Calculated properties

* Mg2Cd2Zn4Te3Se5 (space group Pm, monoclinic): r²SCAN mean atomic volume 27.4 Å3/atom
* (110)-oriented CrRu5Al4 surface (space group P4/mmm, tetragonal), 6.3 Å slab: PBEsol magnetic moment 0.00 μB/atom
* MnFePd2PtNi3 (space group Pmmm, orthorhombic): r²SCAN magnetic moment 1.30 μB/atom
* H6NC2OCl (space group P21/m, monoclinic), point defect Si_N, 1 out of 4: PBEsol+D3 calculated max. energy gap near EF 2.109 eV, calculated highest occupied to lowest unoccupied eigenvalue gap 0.886 eV